Calculated properties

| crystal | system | functional | remark | result |
|---|---|---|---|---|
| gaseous InF3(py) | name: trifluoro(pyridine)indium | ωB97M-V without VV10//ωB97X-D3(BJ) | not checked against measurements | static isotropic electronic polarizability α_iso 13.8 Å³ |
| gaseous CH2NH2 | name: aminomethyl radical | binary-encounter-Bethe (BEB) theory on Hartree-Fock orbitals with an ωB97M-V threshold | - | maximum total EI cross section 5.50 Å² |